DFT results

| Formula | Space group | Case | Theory | Remark | Surface energy σ [J/m2] |
|---|---|---|---|---|---|
| Ti4Fe16AlSi11 | I4/mmm | (100) surface, no spin | r2SCAN meta-GGA | - | 2.58 |
| V3Zn3C | Fd-3m | (111) surface | GGA-PBEsol | - | 2.33 |
| tetragonal CoTiN(001) slab | P4/nmm | - | r2SCAN meta-GGA | - | 1.42 |
| orthorhombic NbPO₅(310) slab | C222₁ | - | r2SCAN meta-GGA | perhaps lowered by a distortion | 0.24 |
| rhombohedral Sb₄S₃(0001) slab | R3̄m | - | r2SCAN+rVV10 | - | 0.18 |
| tetragonal Li₅SbSe(213) slab | I4₁md | - | r2SCAN meta-GGA | - | 0.43 |
| NiZnP2 | Cmcm | (041) surface, no spin | r2SCAN meta-GGA | - | 0.57 |
| rhombohedral Li₆LaAs₃(011̄8) slab | R3̄m | - | r2SCAN meta-GGA | - | 0.60 |